DFT results

compound	symmetry	case	method	remark	result
a-In-Ga-O (In:Ga = 1:1) containing an O_i defect	-	where the defect of charge 0 is a peroxide species, first O coordinated to Ga at 1.91 Å and In at 2.38 Å, second to In at 2.12 and 2.13 Å	r2SCAN	a learned potential made the glass; not checked against measurements, and a related check on crystals missed; one site in one model	transition level ε(0/2-) measured from the VBM 0.93 eV
selenium substituting for sulfur in a free-standing black-phosphorus-like puckered GeS monolayer	-	-	dielectric-dependent range-separated hybrid r2SCAN	the defect holds the carrier little better than the perfect sheet does; one charge is never the lowest in HSE06 (negative U); such values missed their lab check	transition level ε(0/-) measured from the VBM 3.25 eV; transition level ε(0/-) measured down from the CBM 0.21 eV; absolute (0/-1) transition level (vacuum level = 0) -2.89 eV
C	Fd-3m	Zr on C's site, in its lowest form at each charge	r2SCAN	-	transition level ε(+/0) measured from the VBM 0.11 eV; shift per unit pressure of the (+1/0) defect level measured from the valence band edge, E_T − E_V 1 meV/GPa; d[E_C − ε(+1/0)]/dP 5 meV/GPa
t-HfO₂	-	yttrium atom occupying a hafnium lattice site	DD-RSH-CAM	set by a bond between the host's own atoms, which hardly bind the guest; this method missed its lab check	transition level ε(+/-) measured from the VBM 2.14 eV; transition level ε(+/-) measured down from the CBM 5.21 eV
beta-Si₃N₄	-	carbon atom occupying a silicon lattice site next to a carbon atom occupying a silicon lattice site, lowest-energy structure taken separately for each charge	r2SCAN	the pair may not be bound; its two charges lie on unlike sites or axes; not checked against measurements	transition level ε(0/2-) measured from the VBM 2.63 eV; shift per unit pressure of the (0/-2) defect level measured from the valence band edge, E_T − E_V 8 meV/GPa; d[E_C − ε(0/-2)]/dP 7 meV/GPa
zinc-blende BP	F-43m	Ba on B's site	HSE06	not checked against measurements	transition level ε(0/-) measured from the VBM 1.14 eV; transition level ε(0/-) measured down from the CBM 0.82 eV
cubic Y₂O₃	Ia3̄	hafnium atom occupying an yttrium lattice site next to a nitrogen atom occupying an oxygen lattice site, lowest-energy structure taken separately for each charge	r2SCAN	its two charges lie on unlike sites or axes; not checked against measurements	transition level ε(+/0) measured from the VBM 1.34 eV; shift per unit pressure of the (+1/0) defect level measured from the valence band edge, E_T − E_V -3 meV/GPa; d[E_C − ε(+1/0)]/dP 31 meV/GPa
cubic BN	-	oxygen atom occupying a nitrogen lattice site next to a silicon atom occupying a boron lattice site, lowest-energy structure taken separately for each charge	r2SCAN	the pair may not be bound; not checked against measurements	transition level ε(2+/0) measured from the VBM 3.39 eV; shift per unit pressure of the (+2/0) defect level measured from the valence band edge, E_T − E_V 4 meV/GPa; d[E_C − ε(+2/0)]/dP -1 meV/GPa
corundum (Al₂O₃)	-	gallium atom occupying an aluminum lattice site next to hydrogen at an interstitial site, net magnetization 0 μB (q = +1), 1 μB (q = 0), metastable geometry for q = +1	r2SCAN	one charge is never the lowest (negative U); this method missed its lab check	transition level ε(+/0) measured from the VBM 4.99 eV; transition level ε(+/0) measured down from the CBM 2.16 eV
diamond-cubic Ge	Fd3̄m	substitutional arsenic impurity next to a substitutional antimony impurity, lowest-energy structure taken separately for each charge	DD-r2SCAN	the pair may not be bound	transition level ε(2+/0) measured from the VBM 0.38 eV; shift per unit pressure of the (+2/0) defect level measured from the valence band edge, E_T − E_V -7 meV/GPa; d[E_C − ε(+2/0)]/dP 56 meV/GPa
4H-SiC	P63mc	Ga on Si's site next to S on C's site, in its lowest form at each charge	DD-r2SCAN	its two charges lie on unlike sites or axes; not checked against measurements	transition level ε(+/0) measured from the VBM 3.02 eV; shift per unit pressure of the (+1/0) defect level measured from the valence band edge, E_T − E_V 6 meV/GPa; d[E_C − ε(+1/0)]/dP -3 meV/GPa
an extra Sb atom in amorphous SiBCN with 8% H	-	mean over cells' lowest sites	HSE06 on r2SCAN geometries	not checked against measurements; the glass is a bond-switching model; the guest binds to a flaw of the glass in some cells; inside a band	transition level ε(4+/3+) measured from the VBM -0.72 eV